Calculated properties

r2SCAN run on Cd₂PbSe₂S₂ (Fmm2, #42) finished: conduction-band effective mass = 0.17 m₀
PBEsol run on KRbLaYTeS₃ (Pm, #6) (remark: doubtful) finished: conduction-band effective mass = 0.55 m₀
LDA run on Mg3CdZn2Se6 (P3m1) finished: conduction-band effective mass = 0.12 m₀
r2SCAN+D3(BJ) run on ScSb₃SeTe₅ (Pm, #6) finished: conduction-band effective mass = 0.26 m₀